Within PET-OMAD-S (machine-learned potential), orthorhombic magnesium scandium oxide MgSc2O4 [Imma, no. 74] is found to have a K_0 of 154 GPa.

Within HSE06 hybrid DFT, tetragonal Ca8 Ge1 P2 Sn1 [I4/mmm, no. 139] is found to have an electronic DOS in a window of about ±0.4 eV centered on the Fermi energy of 0.332 states/eV per atom, a modulus of rigidity (Hill average) of 24.82 GPa, a modulus of elasticity (Hill average) of 61.70 GPa, a maximum zone-centre phonon frequency ω_max of the modelled cell of 224.5 cm^-1, a mixing energy relative to Ca4GeP and Ca4SnP in the P4/mmm structure of 3.240 meV per atom and a Voigt-Reuss-Hill Poisson ratio ν_VRH of 0.243.